Simulation summary

Ti3Ru3AsP2 (Pnma) was studied in r2SCAN+rVV10, where its shear modulus equals 101 GPa and its Young's modulus equals 263 GPa.